Simulation summary

## the reaction Rh(acac)(CO)2* → Rh(acac)(CO)* + CO* on Rh(111) precovered with 11.4 Al per nm², 1.57 nm² cell, acac: acetylacetonate
harmonic transition-state theory on rev-vdW-DF2 results
remark: this method missed its lab check on clean surfaces' barriers; the layer has a lower arrangement that the search missed; the surface itself rearranges; the search may have missed a lower arrangement of the layer; may be too fast, as any rise to the separated fragments isn't counted
reactive sticking coefficient at 300 °C (log10): 0.0